Computed values

RPBE//rev-vdW-DF2 run on cyclo[C(CHCH3)CHCHCHCHCH]* + O* → cyclo[C(CHCH2)CHCHCHCHCH]* + OH* on Mo(321) (remark: not checked against measurements) finished: ΔE_rxn (species adsorbed separately) = 0.35 eV